Simulation summary

Ti$_{3}$Co$_{2}$PdGe$_{3}$ [Amm2, #38]; LDA (remark: doubtful: it includes the strain energy of another functional's geometry); formation energy: -0.7 eV/atom
ordered LiTa$_{0.5}$Nb$_{0.5}$O$_{3}$ [R3, #146], neutral Ta monovacancy (V$_{\mathrm{Ta}}$), 40-atom cell, from the pure elements; WC (remark: doubtful: it includes the strain energy of another functional's geometry); formation energy: 17.7 eV
ordered Ba$_{0.5}$Sr$_{0.5}$TiO$_{3}$ [Fm-3m, #225]; r2SCAN; mean electron effective mass: 0.62 m_e
Mg$_{3}$ZnS$_{3}$O [Amm2, #38]; PBEsol; mean electron effective mass: 0.26 m_e
TiPdZn$_{2}$ [P4/mmm, #123]; PBEsol; lattice constant a: 2.998 Å
ordered Sc$_{0.5}$In$_{0.25}$Al$_{0.25}$N [I-4m2, #119], Cd at the Sc position (Cd$_{\mathrm{Sc}}$) (site 1 of 2), 1 in 8; LAK (remark: doubtful); theoretical widest gap near the Fermi level: 2.141 eV
pyrite-type SnO$_{2}$, Sb at the Sn position (Sb$_{\mathrm{Sn}}$), 1 in 8; optB88-vdW; theoretical widest gap near the Fermi level: 0.348 eV; theoretical gap between filled and empty levels: 0.000 eV; vs expt.: undoped SnO2 (tetragonal): band gap = 3.6 eV (bulk value)
3C-SiC(110) [F-43m, #216], 9.2 Å film, hydrogen-capped; PBE0@PBE; theoretical band gap: 3.6 eV; vs expt.: bulk SiC (3C, F-43m): band gap = 2.2 eV (298 K)
chalcopyrite CdSnAs$_{2}$(110), 4.3 Å film; SevenNet-l3i5 (machine-learned potential); surface energy: 0.4 J/m2
ordered NiZnSb$_{0.5}$As$_{0.5}$ [P4mm, #99], Si at the As position (Si$_{\mathrm{As}}$), 1 in 4; PBEsol; lattice constant c: 6.859 Å; mean distance from the doped site to its 5 nearest neighbours: 2.398 Å; change in volume per atom: 1.494 %
TiIrSi$_{2}$(010) [P2$_{1}$/m, #11], 6.0 Å film; PBEsol; density of states within about 0.2 eV of the Fermi level: 0.707 states/eV per atom
ordered Zr$_{0.2}$Ti$_{0.8}$N [R-3m, #166], neutral N self-interstitial (N$_{\mathrm{i}}$), 40-atom cell; r2SCAN; density of states within about 0.4 eV of the Fermi level: 0.373 states/eV per atom
RuRhO$_{4}$ [P2$_{1}$/c, #14]; MACE-MPA-0 (machine-learned potential); volume: 11 Å³/atom
Ga$_{3}$AsP$_{2}$ [Cmc2$_{1}$, #36]; HSE06@PBE; theoretical smallest direct gap: 1.906 eV
m-ZrO$_{2}$(010), 5.2 Å film; r2SCAN+rVV10 (remark: doubtful: it includes the strain energy of another functional's geometry); surface energy: 2.8 J/m2; vs expt.: ZrO2 (monoclinic, P21/c): mean surface energy = 1.9 J/m² (surface enthalpy, derived from experimental data)
Al$_{3}$As$_{2}$Sb [I-4m2, #119], neutral Al monovacancy (V$_{\mathrm{Al}}$) (next to 4 As), 54-atom cell, from the pure elements; PBE+D3(BJ) (remark: doubtful: it includes the strain energy of another functional's geometry); formation energy: 3.5 eV
MgCdS2 [P4/mmm]; r2SCAN; hole mass (harmonic mean over directions): 0.403 m_e; highest zone-centre vibration of the computed cell: 282.8 cm⁻¹; energy of mixing from CdS and MgS in the Fm-3m structure: 31.95 meV/atom
ordered Hf$_{0.5}$Zr$_{0.5}$SSe [P3m1, #156], As at the S position (As$_{\mathrm{S}}$) (next to 3 Hf), under +1% of biaxial strain in the (0001) plane, 1 in 8; HSE03; theoretical gap between filled and empty levels: 0.000 eV
Ga2AlAs3 [Cm], (010) surface, 18.1 Å film; PBE+D3(BJ) (remark: doubtful: it includes the strain energy of another functional's geometry); surface energy: 1.0 J/m2
Ca$_{3}$NSb [Pm-3m, #221], Te at the Sb position (Te$_{\mathrm{Sb}}$), 1 in 7; PBE; lattice constant a: 4.872 Å; mean distance from the doped site to its 12 nearest neighbours: 3.490 Å; change in volume per atom: -0.076 %
Y$_{2}$SSe$_{2}$(11-20) [P-6m2, #187], 4.4 Å film; HSE06@PBE; ionization energy: 5.5 eV
In$_{2}$Ga$_{6}$As$_{5}$N$_{3}$ [Pm, #6]; PBEsol; volume: 19 Å³/atom
NaYBi(100) [I4/mmm, #139], 4.5 Å film; MACE-MPA-0 (machine-learned potential); surface energy: 0.6 J/m2
ScGa2Al3N6 [Cm], neutral Al vacancy (site 1 of 3), 36-atom cell, from the pure elements; PET-OMat-S (machine-learned potential); formation energy: 9.1 eV
MnP-type PdSi(001) [Pnma, #62], 12.2 Å film; PBE; density of states within about 0.2 eV of the Fermi level: 0.397 states/eV per atom
ε-Ti$_{2}$N(100), 4.9 Å film; PBEsol; theoretical band gap: 0.0 eV
TiMoN$_{2}$ [C2/m, #12], neutral N monovacancy (V$_{\mathrm{N}}$) (next to 4 Mo and 2 Ti), 32-atom cell, from the pure elements; PBEsol; formation energy: 2.9 eV
AlIn2Ga5As8 [I-4m2]; PBEsol; density: 5.213 g/cm³; mean distance to the nearest neighbour: 2.482 Å; lattice constant a: 8.152 Å; lattice constant c: 11.55 Å; mean distance from Ga to its 4 nearest neighbours: 2.467 Å; mean distance from Al to its 4 nearest neighbours: 2.466 Å
Fe₈PbSbAs₂ [I4mm]; PBEsol; density of states within about 0.4 eV of the Fermi level: 0.929 states/eV per atom; spin polarisation near the Fermi level: -24.07 %; largest spin moment on one atom: 2.479 μB; energy of mixing from Fe4SbAs and Fe4PbAs in the P4mm structure: 5.662 meV/atom
NiIr$_{3}$ [Pm-3m, #221]; PBE; net magnetic moment: 0.3 μB/atom
In$_{2}$Al$_{5}$PAs$_{6}$ [P1, #1], neutral As monovacancy (V$_{\mathrm{As}}$) (site 2 of 6), 28-atom cell; r2SCAN (remark: doubtful: the moment doesn't fit the electron count, so bands are partly filled on this k-mesh); net spin moment of the cell: 0.532 μB; largest spin moment on one atom: 0.045 μB
Bi$_{2}$Te$_{3}$ [R-3m, #166], two-dimensional (2D) nanosheet, 2 layers; HSE06+D3(BJ); theoretical smallest direct gap: 0.903 eV; vs expt.: bulk Bi2Te3 (R-3m): smallest direct gap = 0.18 eV